Calculated properties

At the HSE06 on r²SCAN geometries level, an In atom (neighbours O at 2.09, 2.10, 2.12, 2.17 and 2.25 Å; nearest metal Ga at 3.03 Å; 2.55 Å from the defect) at an O vacancy (charge +2; the missing O was bonded to 3 In; nearest metals In at 2.3 Å, In at 2.6 Å, Ga at 2.9 Å, In at 3.3 Å and Ga at 3.4 Å) in non-crystalline In-Ga oxide of metal composition In:Ga = 2:1 (remark: such values missed their lab check, which had only other elements; a learned potential made the glass) shows a ¹¹⁵In quadrupolar coupling constant C_Q of 229 MHz and a quadrupolar asymmetry of 0.56. At the LAK on r²SCAN geometries level, an In atom (bonded to 6 O; 2.83 Å from the defect) at two interstitial H from a split H2 (charge 0; as one H on metal and a hydroxyl; the metals nearest to either H are In at 1.8 Å, Zn at 2.3 Å, In at 2.6 Å, In at 2.8 Å and In at 3.2 Å) in non-crystalline In-Zn oxide of metal composition In:Zn = 5:1 (remark: such values missed their lab check, which had only other elements; a learned potential made the glass; the sign means little, as η is near 1) shows a ¹¹⁵In quadrupolar coupling constant C_Q of 234 MHz. At the LAK on r²SCAN geometries level, an In atom (bonded to 5 O at 2.09 to 2.22 Å) in amorphous In-Ga-Zn oxide (In:Ga:Zn = 10:1:1) (defect-free, quenched sample 7) (remark: such values missed their lab check, which had only other elements; a learned potential made the glass) shows a ¹¹⁵In quadrupolar coupling constant C_Q of -205 MHz. According to LAK on r²SCAN geometries, an In atom (bonded to 5 O; 3.46 Å from the defect) at an O vacancy (charge 0; the missing O was bonded to 4 In; nearest metals In at 1.8 Å, In at 2.1 Å, In at 2.2 Å, In at 2.8 Å and In at 3.5 Å) in In-Ga-Zn oxide (amorphous, 4:1:1 metal atomic ratio) (remark: such values missed their lab check, which had only other elements; a learned potential made the glass; includes a lasting rearrangement of the glass) has a ¹¹⁵In quadrupolar coupling constant C_Q of 306 MHz. At the LAK on r²SCAN geometries level, an In atom (bonded to 5 O at 2.09 to 2.21 Å) in In-Ga-Zn oxide (amorphous, 3:1:1 metal atomic ratio) (quenched sample no. 7, free of defects) (remark: such values missed their lab check, which had only other elements; a learned potential made the glass) shows a ¹¹⁵In quadrupolar coupling constant C_Q of 272 MHz. At the LAK on r²SCAN geometries level, an In atom (bonded to 4 O and 1 H; to 4 O without the defect; 2.06 Å from the defect) at interstitial H (charge -1; as H on metal; nearest metals In at 1.8 Å, In at 2.1 Å, Zn at 2.2 Å, Zn at 2.4 Å and Zn at 3.2 Å) in In-Ga-Zn oxide (amorphous, 1:1:4 metal atomic ratio) (remark: such values missed their lab check, which had only other elements; a learned potential made the glass; usually not the lowest form at this charge) shows a ¹¹⁵In quadrupolar coupling constant C_Q of -138 MHz. According to r²SCAN with semicore states, an In atom (bonded to 5 O at 2.00 to 2.25 Å) in amorphous form of In2O3 (quenched sample no. 7, free of defects) (remark: such values missed their lab check, which had only other elements; a learned potential made the glass; the sign means little, as η is near 1) has a ¹¹⁵In quadrupolar coupling constant C_Q of 246 MHz. At the r2SCAN level, an In atom (bonded to 5 O; to 6 O without the defect; 2.56 Å from the defect) at an O vacancy (charge +2; the missing O was bonded to 1 In, 1 Ga and 2 Zn; nearest metals Zn at 1.9 Å, Zn at 2.2 Å, Ga at 2.4 Å, In at 2.6 Å and Zn at 3.1 Å) in In-Ga-Zn oxide (amorphous, 5:1:6 metal atomic ratio) (remark: such values missed their lab check, which had only other elements; a learned potential made the glass; the sign means little, as η is near 1) shows a ¹¹⁵In quadrupolar coupling constant C_Q of 212 MHz and a quadrupolar asymmetry of 0.92. At the HSE06 on r²SCAN geometries level, an In atom (bonded to 6 O; 3.77 Å from the defect) at interstitial H (charge +1; as a hydroxyl; nearest metals Ga at 2.4 Å, In at 2.6 Å, Ga at 2.7 Å, Ga at 2.7 Å and In at 3.2 Å) in In-Ga-Zn oxide (amorphous, 3:2:1 metal atomic ratio) (remark: such values missed their lab check, which had only other elements; a learned potential made the glass) shows a ¹¹⁵In quadrupolar coupling constant C_Q of -276 MHz. At the r²SCAN with semicore states level, an In atom (bonded to 5 O at 2.05 to 2.32 Å) in non-crystalline In-Ga oxide of metal composition In:Ga = 1:2 (quenched sample no. 5, free of defects) (remark: such values missed their lab check, which had only other elements; a learned potential made the glass) shows a ¹¹⁵In quadrupolar coupling constant C_Q of -302 MHz. According to LAK on r²SCAN geometries, an In atom (bonded to 5 O at 2.02 to 2.31 Å) in In-Ga-Zn oxide (amorphous, 2:1:3 metal atomic ratio) (quenched sample no. 7, free of defects) (remark: such values missed their lab check, which had only other elements; a learned potential made the glass) has a ¹¹⁵In quadrupolar coupling constant C_Q of -300 MHz. At the r2SCAN level, an In atom (bonded to 6 O; 3.71 Å from the defect) at interstitial H (charge -1; as H on metal; nearest metals Ga at 1.7 Å, In at 1.9 Å, Ga at 2.8 Å, Ga at 3.0 Å and Ga at 3.0 Å) in In-Ga-Zn oxide (amorphous, 2:3:1 metal atomic ratio) (remark: such values missed their lab check, which had only other elements; a learned potential made the glass; usually not the lowest form at this charge) shows a ¹¹⁵In quadrupolar coupling constant C_Q of -168 MHz and a quadrupolar asymmetry of 0.24. At the LAK on r²SCAN geometries level, an In atom (bonded to 4 O at 2.04 to 2.09 Å) in non-crystalline In-Zn oxide of metal composition In:Zn = 2:1 (quenched sample no. 7, free of defects) (remark: such values missed their lab check, which had only other elements; a learned potential made the glass) shows a ¹¹⁵In quadrupolar coupling constant C_Q of 115 MHz. According to HSE06 on r²SCAN geometries, an In atom (bonded to 4 O; 3.46 Å from the defect) at an O vacancy (charge 0; the missing O was bonded to 3 In and 1 Zn; nearest metals Zn at 1.5 Å, In at 2.1 Å, In at 2.1 Å, In at 2.6 Å and In at 3.5 Å) in In-Ga-Zn oxide (amorphous, 2:1:1 metal atomic ratio) (remark: such values missed their lab check, which had only other elements; a learned potential made the glass; it may ionize in a larger cell) has a ¹¹⁵In quadrupolar coupling constant C_Q of -304 MHz. According to r2SCAN, an In atom (bonded to 6 O; 2.65 Å from the defect) at interstitial H (charge -1; as a hydroxyl; nearest metals In at 2.3 Å, In at 2.4 Å, In at 2.7 Å, In at 2.9 Å and In at 2.9 Å) in amorphous In-Ga oxide (In:Ga = 3:1) (remark: such values missed their lab check, which had only other elements; a learned potential made the glass; metals trap two of the electrons, and in HSE06 such forms are almost never as stable as charge +1) has a ¹¹⁵In quadrupolar coupling constant C_Q of -98 MHz and a quadrupolar asymmetry of 0.61. According to LAK on r²SCAN geometries, an In atom (bonded to 6 O at 2.05 to 2.43 Å) (the higher in coupling of 2 such) in amorphous In-Ga oxide (In:Ga = 1:1) (defect-free, quenched sample 7) (remark: such values missed their lab check, which had only other elements; a learned potential made the glass) has a ¹¹⁵In quadrupolar coupling constant C_Q of -200 MHz. At the r²SCAN with semicore states level, an In atom (bonded to 6 O at 2.07 to 2.52 Å) in In-Ga-Zn oxide (amorphous, 1:1:2 metal atomic ratio) (quenched sample no. 8, free of defects) (remark: such values missed their lab check, which had only other elements; a learned potential made the glass) shows a ¹¹⁵In quadrupolar coupling constant C_Q of 378 MHz. According to r²SCAN with semicore states, an In atom (bonded to 6 O at 2.02 to 2.44 Å) in In-Ga-Zn oxide (amorphous, 1:4:1 metal atomic ratio) (quenched sample no. 4, free of defects) (remark: such values missed their lab check, which had only other elements; a learned potential made the glass) has a ¹¹⁵In quadrupolar coupling constant C_Q of -305 MHz. According to LAK on r²SCAN geometries, an In atom (bonded to 6 O at 2.15 to 2.41 Å) in In-Ga-Zn oxide (amorphous, 2:1:2 metal atomic ratio) (quenched sample no. 7, free of defects) (remark: such values missed their lab check, which had only other elements; a learned potential made the glass; the sign means little, as η is near 1) has a ¹¹⁵In quadrupolar coupling constant C_Q of 149 MHz. At the r2SCAN level, an In atom (bonded to 5 O; 2.79 Å from the defect) at interstitial H (charge +1; as a hydroxyl; nearest metals Zn at 2.6 Å, In at 2.6 Å, In at 2.7 Å, In at 2.7 Å and In at 2.8 Å) in In-Ga-Zn oxide (amorphous, 5:1:3 metal atomic ratio) (remark: such values missed their lab check, which had only other elements; a learned potential made the glass) shows a ¹¹⁵In quadrupolar coupling constant C_Q of -180 MHz and a quadrupolar asymmetry of 0.66. At the r2SCAN level, an In atom (bonded to 5 O; 3.21 Å from the defect) at an O vacancy with one H 2.4 Å away (charge -1; as H on metal; the missing O was bonded to 1 In and 3 Zn; the metals nearest to the vacant site are In at 1.7 Å, Zn at 1.8 Å, Zn at 2.0 Å, Zn at 2.3 Å and In at 3.3 Å) in non-crystalline In-Zn oxide of metal composition In:Zn = 1:3 (remark: such values missed their lab check, which had only other elements; a learned potential made the glass; it may ionize in a larger cell; metals trap two of the electrons, and in HSE06 such forms are almost never as stable as charge +1) shows a ¹¹⁵In quadrupolar coupling constant C_Q of 106 MHz and a quadrupolar asymmetry of 0.71.